DFT results

When NaTlIn in P6₃mc is calculated with r2SCAN meta-GGA, the net magnetic moment μ is 0.00 Bohr magnetons per atom.